Calculated properties

Calculations on Pr₂CuNi₃B₄ (C222) with PET-OMat-S (machine-learned potential) yield a formation energy of -0.2 eV per atom.